Computed values

monoclinic InGaZnO₄ (indium gallium zinc oxide) in P2/m, niobium dopant on a gallium site (Nb_Ga), Ga and Zn ordered in rows, charge +2, atom: O with 1 Nb at 1.84 Å and 2 Zn at 2.04 Å, 1.8 Å from the defect | HSE06 ΔSCF on r2SCAN geometries (remark: such values missed their lab check) | O 1s core-level shift relative to the same site in the perfect crystal: 1.46 eV | O 1s core-level shift with respect to the site-averaged pristine bulk value: 1.52 eV
hexagonal TaSi₂ (tantalum disilicide) in P6₄22, (101̄0) facet, outer planes as cut: Si/Si2/Ta/Si2 at depths of 0.0/0.7/1.3/2.0 Å | RPBE//rev-vdW-DF2 (remark: not checked against measurements) | E_surf (at mid-range chemical potentials): 2.0 J m⁻²
TiO₂:Y,Cl (rutile, 2 Y_Ti + 2 Cl_O in 8 f.u.), lowest arrangement found, stress-free, space group Imma, the ideal rutile cell's axes a ≤ b | GGA-PBEsol (remark: the same calculation in PBEsol on the r2SCAN+rVV10 structure missed its lab check) | ε∞,aa: 6.00 | b-axis optical permittivity: 6.00 | ε∞ along c: 6.44
gas-phase dissociative ionization e⁻ + ZnEt2(AsH3) → ZnEt2⁺ + AsH3 + 2 e⁻ | PBE0-D3(BJ)//ωB97X-D3(BJ) (remark: not checked against measurements) | thermodynamic energy threshold E_thr at 0 K: 8.04 eV
gas-phase reaction MoOF4 + HOSiH2OSiH2OH → Mo(OSiH2OSiH2OH)(OH)F4, second reactant: a molecular model of a pair of neighbouring silanols; surface modeled: silica | PBE0-D3(BJ)//ωB97X-D3(BJ) (remark: not checked against measurements) | heat of reaction ΔH at 298 K: -9.8 kJ/mol
reaction GaO₂(g) + e⁻ → GaO⁺(g) + O⁻(g) + e⁻ | PBE0-D3(BJ)//ωB97X-D3(BJ) (remark: not checked against measurements) | thermodynamic energy threshold E_thr at 0 K: 11.44 eV
dissociation of adsorbed N₂ into 2 adsorbed N atoms on Rh(111) at a F precoverage of 11.9 nm⁻², periodic surface cell of 1.01 square nanometres | optB88-vdW//rev-vdW-DF2 (remark: the same calculation in rev-vdW-DF2 missed its lab check on clean surfaces' barriers; the layer rearranges into a higher form than its reference, and a lower one may exist) | intrinsic activation energy of the surface step, from the adsorbed reactant: 4.75 eV | reverse Ea relative to isolated adsorbed products: 3.28 eV | transition-state energy referenced to the vapor-phase reactant: 4.23 eV | coverage-induced shift of the transition-state energy from its clean-surface value, both relative to the gas phase: 2.52 eV
tetragonal HfCuGe₂ in P4/nmm, at the r2SCAN equilibrium geometry | r²SCAN | ballistic conductance per unit area across the (001) plane: 0.412 ×10¹⁵ S/m² | ballistic conductance per unit area across the (100) plane: 0.616 ×10¹⁵ S/m² | ballistic conductance per unit area across the (110) plane: 0.563 ×10¹⁵ S/m² | ballistic conductance per unit area across the (101) plane: 0.597 ×10¹⁵ S/m² | ballistic conductance per unit area across the (111) plane: 0.561 ×10¹⁵ S/m²
the gas-phase dissociative electron attachment e⁻ + IrClBr3 → IrBr3 + Cl⁻ | PBE0-D3(BJ)//ωB97X-D3(BJ) (remark: not checked against measurements; a ground state's spin is unsure) | thermodynamic energy threshold E_thr at 0 K: -1.19 eV
aqueous half-reaction [VO2(OH)2]⁻ + H2O + H⁺ + e⁻ ⇌ [VO(OH)3(H2O)]⁻ | PBE0-D3(BJ)/SMD//B3LYP-D4 with no outer waters (remark: the same calculation in ωB97M-V/SMD missed its lab check; the method's mean absolute error on like measurements is 0.38 V) | standard electrode potential relative to the standard hydrogen electrode (SHE): 0.10 V
one Al atom on free-standing monolayer 1H-WS2 with a vacancy of one W and all its six S neighbours | RPBE on r2SCAN+rVV10 geometries (remark: the same calculation in r2SCAN+rVV10 missed its lab check; the empty opening is metastable) | Eb at the lowest-energy site, relative to the free atom (positive = bound): 6.59 eV | energy at the most stable site relative to an adatom on the pristine sheet: -6.09 eV
elementary step CH₃CH(CH₃)NCHCH* → CH₃CH(CH₃)N* + C₂H₂* on NiSi(111) with mixed Ni/Si termination | optB88-vdW//rev-vdW-DF2 (remark: not checked against measurements) | reaction energy at infinite separation of the adsorbed species: -0.10 eV